Calculated properties

[r2SCAN+rVV10] Cs3AlTe3 (P21/c): E_f = -1.18 eV per atom
[r2SCAN] rock-salt HfC (Fm-3m): E_f = -1.10 eV per atom [experiment: formation enthalpy = -225.9 kJ/mol (cubic, 298 K)]